Q: What does v2-sregTM give for a (100) film of SrInAlTe4 (about 12 Å thick (on the ordered crystal's own axes), with Se for the outermost Te)?
A: The E_vac − E_VBM is 5.63 eV.

Q: What does DFT (PBEsol) give for ordered Mo1.5W1.5Ir2Ni [Imm2, orthorhombic]?
A: The V/N is 14.2 Å3/atom.